First-principles data

1. amorphous InGaZnO4 of low density (5.24 g/cm³), O atom (bonded to 1 In, 1 Ga and 1 Zn; 3.79 Å from the defect) at an O vacancy holding one H (charge -1; as H on metal; the missing O was bonded to 1 In, 1 Ga and 1 Zn; nearest metals Ga at 1.8 Å, Zn at 2.1 Å, In at 2.3 Å, Zn at 2.9 Å and Zn at 3.2 Å): r²SCAN (remark: such values missed their lab check; a learned potential made the glass; it may ionize in a larger cell; metals trap two of the electrons, and in HSE06 such forms are almost never as stable as charge +1) nuclear quadrupole coupling constant C_Q of ¹⁷O -3.22 MHz, η (EFG) 0.66
2. amorphous In-Ga-Zn-O (In:Ga:Zn = 2:1:2), O atom (bonded to 2 In, 1 Ga and 1 Zn; 2.67 Å from the defect) at an O vacancy holding one H (charge -1; as H on metal; the missing O was bonded to 3 In; nearest metals In at 2.1 Å, In at 2.1 Å, In at 2.2 Å, Ga at 3.3 Å and In at 3.3 Å): HSE06 on r2SCAN geometries (remark: such values missed their lab check; a learned potential made the glass; metals trap two of the electrons, and in HSE06 such forms are almost never as stable as charge +1) nuclear quadrupole coupling constant C_Q of ¹⁷O -2.92 MHz